Calculated properties

1L-α-In2Se3 (octahedral In down)/Zr(0001) by r2SCAN+rVV10 (remark: the sheet didn't stay whole) => unrelaxed work of separation W_sep 6.03 J/m^2, equilibrium interlayer distance deq 1.92 Å, work function Φ of the contact 4.36 eV, change in vacuum level upon adsorption of the 2D material 0.471 eV
monolayer MoSSe (Se side down) on RhTe2 by r2SCAN+rVV10 => unrelaxed work of separation W_sep 0.316 J/m^2, equilibrium interlayer distance deq 3.43 Å, work function Φ of the contact 5.20 eV, change in vacuum level upon adsorption of the 2D material 0.355 eV
1L-GaSe/NbN(100) by r2SCAN+rVV10 => unrelaxed work of separation W_sep 0.862 J/m^2, equilibrium interlayer distance deq 2.78 Å, work function Φ of the contact 3.15 eV, change in vacuum level upon adsorption of the 2D material 0.551 eV
1L-MoSe2/TaN(110) by r2SCAN+rVV10 => unrelaxed work of separation W_sep 1.43 J/m^2, equilibrium interlayer distance deq 2.57 Å, work function Φ of the contact 4.38 eV, change in vacuum level upon adsorption of the 2D material -0.00760 eV
1L-WSe2/VN(100) by r2SCAN+rVV10 => unrelaxed work of separation W_sep 0.573 J/m^2, equilibrium interlayer distance deq 3.00 Å, work function Φ of the contact 3.79 eV, change in vacuum level upon adsorption of the 2D material 0.151 eV
1L-MoS2/Pt(100) by r2SCAN+rVV10 => unrelaxed work of separation W_sep 1.70 J/m^2, equilibrium interlayer distance deq 2.22 Å, work function Φ of the contact 5.82 eV, change in vacuum level upon adsorption of the 2D material -0.739 eV
monolayer WSSe (S side down) on TaS2 by r2SCAN+rVV10 => unrelaxed work of separation W_sep 0.323 J/m^2, equilibrium interlayer distance deq 3.22 Å, work function Φ of the contact 6.13 eV, change in vacuum level upon adsorption of the 2D material -1.01 eV
monolayer ZrSe2 on VTe2 by r2SCAN+rVV10 => unrelaxed work of separation W_sep 0.266 J/m^2, equilibrium interlayer distance deq 3.55 Å, work function Φ of the contact 4.83 eV, change in vacuum level upon adsorption of the 2D material 0.401 eV